First-principles data

crystal; space group; system; theory; remark; γ_surf [J m-2]
(010)-oriented ordered In0.5Ga0.5S surface; P2_1/m; 11.0 Å film; r²SCAN+D3(BJ)-ATM; -; 0.4
(11-20)-oriented HgIn4As4Se surface; R3m; 4.3 Å film; AM05; doubtful: it includes the strain energy of another functional's geometry; 0.3
(010)-oriented eta-AuSn4 surface; Ccce; 17.6 Å film; PET-OMAD-S (machine-learned potential); -; 0.4
(110)-oriented Fe8Ga surface; I4/mmm; 11.9 Å film; MACE-MPA-0 (machine-learned potential); -; 2.5
(110)-oriented TaWMo2 surface; P4/mmm; 9.0 Å film; PET-MAD-S 1.6 (machine-learned potential); -; 3.1
Co8Au; I4/mmm; (001) surface, 3.5 Å film; GGA-PBEsol; -; 2.6
YPtSn; P-62m; (10-10) surface, 6.4 Å film; r²SCAN; -; 1.4
CaZrO3 (calcium zirconate); R-3; (0001) face, 10.1 Å film; rigid-ion Morse (force field); -; 1.0